DFT results

## Cu3Ag4 (space group I4/mmm), (001) surface
RPBE results
surface formation energy: 0.62 J/m2

## SrPdCu(011) surface (space group #74)
r²SCAN results
surface formation energy: 0.75 J/m2

## silver sulphide(021) surface (space group #63)
r²SCAN results
remark: perhaps lowered by a distortion
surface formation energy: 0.31 J/m2

## BaPb7Zr4Ti4O24(110) surface (space group #42)
r²SCAN results
surface formation energy: 1.20 J/m2

## La2Pd2O7(331) surface (space group #227)
r2SCAN+rVV10 results
remark: may be polar
surface formation energy: 1.50 J/m2

## PbMg11Zn24O36(111) surface (space group #42)
r²SCAN results
remark: may be polar
surface formation energy: 1.54 J/m2

## FeB2O4 (space group P21/c), (102) surface
r²SCAN results
surface formation energy: 0.91 J/m2

## Mg3Ni2Ga(111) surface (space group #227), ISPIN = 1
r²SCAN results
surface formation energy: 1.22 J/m2

## Ga2TeS2(010) surface (space group #9)
r2SCAN+rVV10 results
surface formation energy: 0.58 J/m2

## C2SO4F4 (space group P21/c), (001) surface
r2SCAN+rVV10 results
surface formation energy: 0.11 J/m2

## Nd8Cr7IrO24 (space group P-1), (11-1) surface
r2SCAN+U results
remark: may be polar
surface formation energy: 1.75 J/m2

## TlV3O8(001) surface (space group #11)
r²SCAN results
surface formation energy: 0.14 J/m2

## Y3Si2 (space group P4/mbm), (310) surface
r²SCAN results
surface formation energy: 1.26 J/m2

## Y2Ta3Ge4(011) surface (space group #14)
r²SCAN results
surface formation energy: 1.81 J/m2

## Nb7RhGa24(112) surface (space group #123)
r²SCAN results
surface formation energy: 1.25 J/m2

## CsRuS2 (space group C2/c), (010) surface
r²SCAN results
surface formation energy: 0.13 J/m2

## Y12Ag5In(121) surface (space group #71)
r²SCAN results
surface formation energy: 1.11 J/m2

## Sc2Ir6B(110) surface (space group #225)
r²SCAN results
surface formation energy: 2.70 J/m2

## HfZr3C4 (space group Pm-3m), (100) surface
r²SCAN results
surface formation energy: 1.75 J/m2

## D03 TaW3(110) surface
r2SCAN+rVV10 results
surface formation energy: 3.75 J/m2

## YCuPb(10-12) surface (space group #186)
r²SCAN results
surface formation energy: 1.10 J/m2

## SrPd4Si4(001) surface (space group #87)
r²SCAN results
surface formation energy: 1.03 J/m2

## ordered Cd0.8Zn0.2Te(210) surface (space group #82)
r²SCAN results
surface formation energy: 0.28 J/m2

## Cu5Si2 (space group Cmcm), (010) surface
r²SCAN results
surface formation energy: 1.21 J/m2